* beta-Si3N4 (P63/m), Nb_{Si} defect, charge 0, spin 1/2, about Cs symmetry, nucleus: Nb with 5 N at 1.94 to 2.76 Å, part of the defect and with the most spin: HSE06 hybrid DFT (remark: transition-metal guests' couplings missed their lab check; the orbital term is left out, and may be large) anisotropic hyperfine constant b of ⁹³Nb (A∥ = a + 2b) 84.1 MHz
* wurtzite GaN (P63mc), Nb on Ga's site, charge 0, spin 1, about C3v symmetry, nucleus: Nb with 4 N at 2.06 to 2.16 Å, part of the defect and with the most spin: r²SCAN on HSE06 geometries (remark: transition-metal guests' couplings missed their lab check; the orbital term is left out, and may be large; in a test radical the isotropic part was over 25% off the all-electron value) anisotropic hyperfine constant b of ⁹³Nb (A∥ = a + 2b) 19.7 MHz
* monoclinic HfO2 (P21/c), Nb_{Hf}-Si_{Hf} associate, charge 0, spin 1/2, about C1 symmetry, nucleus: Nb with 7 O at 2.01 to 2.27 Å, part of the defect and with the most spin: r²SCAN on HSE06 geometries (remark: transition-metal guests' couplings missed their lab check; the orbital term is left out, and may be large; in a test radical the isotropic part was over 25% off the all-electron value) anisotropic hyperfine constant b of ⁹³Nb (A∥ = a + 2b) -91.6 MHz
* alpha-Al2O3 (R-3c), Nb_{Al} defect, charge +1, spin 1/2, about C1 symmetry, nucleus: Nb with 6 O at 1.90 to 2.09 Å, part of the defect and with the most spin: DD-PBE0 on HSE06 geometries (remark: transition-metal guests' couplings missed their lab check; the orbital term is left out, and may be large) anisotropic hyperfine constant b of ⁹³Nb (A∥ = a + 2b) -114 MHz